DFT results

PBEsol+D3 gives Pb substituting for Bi in NaBi2 (Fd-3m) (1 in 16) (remark: doubtful: it includes the strain energy of another functional's geometry) a ΔE$_{sub}$ of 0.31 eV.
PBEsol gives substitutional sulfur on the selenium site in Ti$_3$NSe (Cmcm) (site fraction 1/6) a ΔE$_{sub}$ of -0.81 eV.
r²SCAN gives substitutional chlorine on the iodine site (site 1 of 2) in CrCsI$_3$ (Pbcn) (site fraction 1/24) (remark: doubtful: it includes the strain energy of another functional's geometry) a ΔE$_{sub}$ of -0.81 eV.
r²SCAN+SOC gives substitutional bismuth on the silicon site (next to 4 Hf, 4 Nb and 1 Zr) in Nb$_2$ZrHfSi$_2$ (I4mm) (site fraction 1/10) a ΔE$_{sub}$ of 2.01 eV.
LDA predicts that Co substituting for Ta in Ta2AlC MAX phase (P63/mmc) (1 in 16) (remark: doubtful: it includes the strain energy of another functional's geometry) has a ΔE$_{sub}$ of 2.14 eV.
HSE06 gives Fe substituting for Ni (site 2 of 2) in α-NiMoO4 (C2/m) (1 in 4) (remark: doubtful: it includes the strain energy of another functional's geometry) a ΔE$_{sub}$ of -0.19 eV.
MACE-MPA-0 (machine-learned potential) predicts that substitutional gallium on the zinc site in Sn$_3$ZnZr$_5$ (P6$_3$/mcm) (site fraction 1/4) has a ΔE$_{sub}$ of -0.71 eV.
HSE06 predicts that substitutional lanthanum on the strontium site in InPd$_4$Sr$_2$As$_3$ (C222) (site fraction 1/6) has a ΔE$_{sub}$ of -1.09 eV.
PET-OMat-S (machine-learned potential) predicts that Ni substituting for Cu in Sc4Rh2AuCu (R-3m) (1 in 4) has a ΔE$_{sub}$ of -0.40 eV.
PET-OMAD-S (machine-learned potential) gives substitutional antimony on the niobium site in NbTa$_4$CN$_4$ (P3m1) (site fraction 1/4) a ΔE$_{sub}$ of 4.79 eV.
r²SCAN gives substitutional selenium on the gallium site in chalcopyrite GaAgTe$_2$ (site fraction 1/8) (remark: doubtful: it includes the strain energy of another functional's geometry) a ΔE$_{sub}$ of 2.58 eV.
MACE-MPA-0 (machine-learned potential) predicts that substitutional boron on the nitrogen site (next to 2 Ti and 4 Zr) in TiZr$_4$HfN$_6$ (Pm) (site fraction 1/12) has a ΔE$_{sub}$ of 1.56 eV.
PBEsol gives Pb substituting for In (site 2 of 3) in BiIn3Se6 (P21/m) (1 in 12) a ΔE$_{sub}$ of 0.83 eV.
WC gives substitutional lanthanum on the strontium site in ordered Sr$_{0.125}$Ca$_{0.875}$ (Fm$\bar{3}$m) (site fraction 1/4) (remark: doubtful: it includes the strain energy of another functional's geometry) a ΔE$_{sub}$ of 0.35 eV.
MACE-MPA-0 (machine-learned potential) predicts that substitutional germanium on the arsenic site (next to 4 Al) in Al$_3$GaPAs$_3$ (Amm2) (site fraction 1/18) has a ΔE$_{sub}$ of 1.50 eV.
LDA predicts that substitutional aluminum on the germanium site (site 3 of 3) in ordered Ge$_{0.75}$Si$_{0.25}$ (Pmma) (site fraction 1/24) (remark: doubtful: it includes the strain energy of another functional's geometry) has a ΔE$_{sub}$ of 0.56 eV.
MACE-MPA-0+D3(BJ) (machine-learned potential) predicts that substitutional indium on the tellurium site (site 3 of 3) in m-GaTe (site fraction 1/18) has a ΔE$_{sub}$ of 1.62 eV.
SevenNet-l3i5 (machine-learned potential) predicts that N substituting for C in Zr2TiC (P-6m2) (1 in 8) has a ΔE$_{sub}$ of -1.86 eV.
optB88-vdW predicts that substitutional iron on the copper site in Cu$_4$ScLa (Cmmm) (site fraction 1/16) (remark: doubtful: it includes the strain energy of another functional's geometry) has a ΔE$_{sub}$ of 1.00 eV.
r²SCAN gives substitutional bismuth on the tin site (next to 2 Ge and 2 Sn) in ordered Sn$_{0.5}$Ge$_{0.25}$Si$_{0.25}$ (I2$_1$2$_1$2$_1$) (site fraction 1/16) (remark: doubtful) a ΔE$_{sub}$ of 0.61 eV.
HSE06 gives substitutional hafnium on the scandium site (site 1 of 3) in Pt$_2$Sc$_3$Mg (Pmc2$_1$) (site fraction 1/12) a ΔE$_{sub}$ of 0.32 eV.
r²SCAN+rVV10 gives Cl substituting for Te (site 2 of 6) in Be3CdZn2Te6 (P3m1) (1 in 24) (remark: doubtful: it includes the strain energy of another functional's geometry) a ΔE$_{sub}$ of 0.67 eV.
r²SCAN-L predicts that substitutional tin on the arsenic site in Ti$_2$As (Pnma) (site fraction 1/8) has a ΔE$_{sub}$ of 2.22 eV.
PBEsol predicts that substitutional lead on the boron site (4-fold site) in MgB$_4$ (Pnma) (site fraction 1/32) has a ΔE$_{sub}$ of 6.00 eV.